DFT results

Calculations on monoclinic Pa8HfS17 (protactinium hafnium sulfide) [C2/m] with r2SCAN meta-GGA yield a theoretical fundamental gap including spin–orbit effects of 0.00 eV. Calculations on orthorhombic Pd14PtSe (palladium platinum selenide) [Amm2] with r2SCAN meta-GGA yield a theoretical fundamental gap including spin–orbit effects of 0.00 eV. Calculations on monoclinic intermetallic Sr3ZnBi [C2/m] with r2SCAN+rVV10 yield a theoretical fundamental gap including spin–orbit effects of 0.00 eV. Calculations on tetragonal intermetallic TiTaCrRu [P4mm] with r2SCAN meta-GGA yield a theoretical fundamental gap including spin–orbit effects of 0.00 eV. Calculations on rhombohedral Pt2SeTe2 [R-3m] with HSE06 hybrid DFT yield a theoretical fundamental gap including spin–orbit effects of 0.00 eV. With HSE06 hybrid DFT, we obtain for orthorhombic Nb4SiTe4 [Pbam] a theoretical fundamental gap including spin–orbit effects of 0.09 eV. Calculations on monoclinic AsBiSb2Sc4 [P2/m] with HSE06 hybrid DFT yield a theoretical fundamental gap including spin–orbit effects of 0.00 eV. With r2SCAN meta-GGA, we obtain for tetragonal intermetallic Pt2AgGa [P4/mmm] a theoretical fundamental gap including spin–orbit effects of 0.00 eV. Calculations on tetragonal intermetallic ScAgAu [I4mm] with r2SCAN meta-GGA yield a theoretical fundamental gap including spin–orbit effects of 0.00 eV. With HSE06 hybrid DFT, we obtain for cubic SnP2 (tin phosphide) [Pa-3] a theoretical fundamental gap including spin–orbit effects of 0.00 eV. Calculations on rhombohedral TlS (thallium sulfide) [R-3m] with HSE06 hybrid DFT yield a theoretical fundamental gap including spin–orbit effects of 0.00 eV. As measured, it has an optical gap of 1.0 eV (TlS II, α-NaFeO2 type, 298 K, high-pressure phase retained at ambient pressure, uncertainty 0.1 eV, optical absorption). With r2SCAN meta-GGA, we obtain for tetragonal CaIrZnSi2 (calcium iridium zinc silicide) [I-4m2] a theoretical fundamental gap including spin–orbit effects of 0.00 eV. With r2SCAN meta-GGA, we obtain for monoclinic LaNi2Sb2 (lanthanum nickel antimonide) [C2/m] a theoretical fundamental gap including spin–orbit effects of 0.00 eV. Calculations on tetragonal Sr5PbP2 (strontium lead phosphide) [I4/mcm] with r2SCAN+rVV10 yield a theoretical fundamental gap including spin–orbit effects of 0.00 eV. With HSE06 hybrid DFT, we obtain for Cu6SnWS8 [P-4m2] a theoretical fundamental gap including spin–orbit effects of 0.60 eV. With r2SCAN+U, we obtain for tetragonal K4U3MoO12 (potassium uranium molybdenum oxide) [I4/mmm] a theoretical fundamental gap including spin–orbit effects of 0.96 eV. With r2SCAN meta-GGA, we obtain for orthorhombic La5Sn2Ge2 (lanthanum tin germanide) [Cmce] a theoretical fundamental gap including spin–orbit effects of 0.00 eV. With r2SCAN+rVV10, we obtain for K2CdUTe4 [P2/m] a theoretical fundamental gap including spin–orbit effects of 0.00 eV. With HSE06 hybrid DFT, we obtain for hexagonal LaPtSb (lanthanum platinum antimonide) [P6_3mc] a theoretical fundamental gap including spin–orbit effects of 0.00 eV. Calculations on orthorhombic HfSi2 (hafnium silicide) [Fddd] with r2SCAN meta-GGA yield a theoretical fundamental gap including spin–orbit effects of 0.00 eV. In the lab, HfSi2 (Cmcm) shows a band gap of 0 eV (metallic, no gap). Calculations on trigonal Sr3Rh2Pd2Sb4 (strontium rhodium palladium antimonide) [P-3m1] with HSE06 hybrid DFT yield a theoretical fundamental gap including spin–orbit effects of 0.00 eV. With r2SCAN meta-GGA, we obtain for rhombohedral intermetallic Ba2Au15Sn2 [R-3m] a theoretical fundamental gap including spin–orbit effects of 0.00 eV. With r2SCAN meta-GGA, we obtain for filled skutterudite Co4P12Yb a theoretical fundamental gap including spin–orbit effects of 0.00 eV. With r2SCAN+rVV10, we obtain for tetragonal La4Ni3Sb8 (lanthanum nickel antimonide) [I-42m] a theoretical fundamental gap including spin–orbit effects of 0.00 eV.